| Compound | Symmetry | System | Method | Result |
|---|---|---|---|---|
| MgScPt | - | (001) film, about 8 Å thick (on the ordered crystal's own axes), with Hf for the outermost Sc | MVS | electronic density of states near the Fermi level (within about 0.2 eV) 0.650 states/eV per atom |
| (10-10) PtAl$_4$Si surface | R-3m | thickness t = 3.7 Å | GGA-PBEsol | electronic density of states near the Fermi level (within about 0.2 eV) 0.417 states/eV per atom |
| La2NiAl4Ge2 | I4/mmm | (101) surface, 16.6 Å film | GGA-PBEsol | electronic density of states near the Fermi level (within about 0.2 eV) 0.451 states/eV per atom |
| RhPt | P4/nmm | (100) surface, 10.9 Å film | r²SCAN+SOC | electronic density of states near the Fermi level (within about 0.2 eV) 1.616 states/eV per atom |
| NbRu2Fe | P4/mmm | (110) surface, 4.4 Å film | mBEEF | electronic density of states near the Fermi level (within about 0.2 eV) 1.078 states/eV per atom; electron spin polarization in an energy window around E$_F$ 2.42 %; largest local spin magnetic moment μ$_{spin}$ 3.185 Bohr magnetons |
| ordered Si$_{0.5}$Sn$_{0.5}$ | I2$_1$3 | - | MGGAC | electronic density of states near the Fermi level (within about 0.2 eV) 0.220 states/eV per atom |
| (11-20) RuRhCoAl surface | P3m1 | thickness t = 6.8 Å | DFT-LDA | electronic density of states near the Fermi level (within about 0.2 eV) 1.344 states/eV per atom; electron spin polarization in an energy window around E$_F$ -22.01 %; largest local spin magnetic moment μ$_{spin}$ 1.779 Bohr magnetons |
| Ti$_3$ZnN | P6$_3$/mmc | - | r²SCAN | electronic density of states near the Fermi level (within about 0.2 eV) 0.366 states/eV per atom |
| SrCaPdGa | Amm2 | - | r²SCAN+SOC | electronic density of states near the Fermi level (within about 0.2 eV) 0.562 states/eV per atom; average Fermi velocity 4.934 10⁵ m/s |
| (0001) Ta surface | P6$_3$/mmc | thickness t = 5.0 Å | r²SCAN | electronic density of states near the Fermi level (within about 0.2 eV) 1.536 states/eV per atom |
| (100) MnAg$_3$Se$_4$ surface | I-42m | thickness t = 5.8 Å | r²SCAN+rVV10 | electronic density of states near the Fermi level (within about 0.2 eV) 0.365 states/eV per atom; electron spin polarization in an energy window around E$_F$ 90.98 %; largest local spin magnetic moment μ$_{spin}$ 3.159 Bohr magnetons |
| Sc4AgCu2Ga | R-3m | (10-10) surface, 5.4 Å film | r²SCAN | electronic density of states near the Fermi level (within about 0.2 eV) 0.779 states/eV per atom |
| HfPtCuIn | F-43m | - | TM | electronic density of states near the Fermi level (within about 0.2 eV) 0.366 states/eV per atom; average Fermi velocity 4.598 10⁵ m/s |
| (110) Zr$_2$TiNbN$_4$ surface | P4mm | thickness t = 8.9 Å | vdW-DF3-opt2 | electronic density of states near the Fermi level (within about 0.2 eV) 0.404 states/eV per atom |
| (001) Ca$_4$In$_2$O surface | I4$_1$/amd | thickness t = 20.5 Å | DFT-LDA | electronic density of states near the Fermi level (within about 0.2 eV) 0.654 states/eV per atom |
| (010) Sr$_3$Ga$_4$ surface | Immm | thickness t = 9.4 Å | HSE | electronic density of states near the Fermi level (within about 0.2 eV) 0.569 states/eV per atom |